PbSiCSn (Cm) / r2SCAN meta-GGA (remark: doubtful: it includes the strain energy of another functional's geometry) / formation energy per atom 0.4 eV atom⁻¹
hafnium tungsten oxide (HfWO₅) (Pmn2₁) / RPBE / computed Eg^dir 0.909 eV
TiZrCN (P4/mmm), +3% uniaxial strain along [100] / SevenNet-0 (machine-learned potential) (remark: without LO-TO splitting) / ω_max(Γ) 521 1/cm
Zr₄CN₃ (Pmmm), at 3 GPa / DFT (PBE) / DOS within ~0.4 eV of EF 0.289 states/eV per atom
AlBNP (P-6m2), -1.5% uniaxial strain along [11-20] / PBE+D3(BJ) / cell length a 3.158 Å / lattice parameter c 6.499 Å / D_calc 2.474 g/cm^3 / avg. NN distance rNN 1.811 Å / d_min(P–first shell) 1.810 Å / longest center-to-vertex distance in the P coordination polyhedron 1.822 Å
hafnium titanium carbide (HfTi₂C₃) (C2/m) / DFT (PBEsol) / computed bandgap energy 0.0 eV
gallium phosphide (GaP) / GW (G0W0 from PBE) / computed bandgap energy 2.3 eV; vs measured: band gap 2.3 eV (zinc-blende, indirect)
zinc-blende ZnS (F4̄3m) / GW (G0W0 from PBE) / computed bandgap energy 3.4 eV; vs measured: band gap 3.8 eV (cubic, single crystal)
Mg2PBr, sheet / HSE06 hybrid DFT / computed bandgap energy 1.5 eV
YBi₂O₄Cl (P4/mmm), +2.25% axial strain in the [001] direction / revTPSS / E_strain 1.830 meV per atom / σ (uniaxial, tension positive) 1.725 GPa
HfSiC₂ (P3m1) / DFT (PBE) / formation energy per atom -0.1 eV atom⁻¹
MgCdGe₂O₆ (R3) / DFT-LDA / formation energy per atom -2.2 eV atom⁻¹